Simulation summary

formula & symmetry & case & theory & remark & ΔE_f [eV] \\
\hline
Ni2InSn & Pmm2 & neutral Ni-on-Sn antisite (site 2 of 3), 24-atom cell, from the pure elements & BEEF-vdW & doubtful: it includes the strain energy of another functional's geometry & 1.66 \\
monoclinic Ge7Si3C4 & Cm & V_{Ge} (q = 0) defect (site 3 of 7), 42-atom cell, from the pure elements & DFT-HSE06 & doubtful: it includes the strain energy of another functional's geometry & 2.70 \\
rhombohedral Sn2Ru3Nb2 & R3m & Ru_{i} (q = 0) defect, 28-atom cell, from the pure elements & DFT-HSE06 & doubtful: it includes the strain energy of another functional's geometry & 0.64 \\
monoclinic ZnLa2Si & P21/m & C_{i} (q = 0) defect, 32-atom cell, from the pure elements & DFT-r2SCAN & - & 0.42 \\
Sc10Ga3Bi3 & P-62m & neutral Sc interstitial, 32-atom cell, from the pure elements & DFT-HSE06 & doubtful: it includes the strain energy of another functional's geometry & 2.57 \\
orthorhombic Ga4Se3S & Pmn21 & Se_{S} (q = 0) defect, 32-atom cell, from the pure elements & rVV10 & - & 0.35 \\
cubic InMg7 & Fm-3m & V_{Mg} (q = 0) defect (next to 12 Mg), 64-atom cell, Mg-rich & PET-OMAD-S (machine-learned potential) & - & 0.94 \\
Zr3Pd4Sb4 & P1 & neutral Zr vacancy (11-fold site), 33-atom cell, from the pure elements & DFT-r2SCAN & - & 2.94 \\